First-principles data

Calculations on a NaCl-type neptunium monotelluride(110) slab (10.8 Å thick film) with GGA-PBEsol (remark: doubtful) yield a magnetic moment of 2.30 μ_B/atom.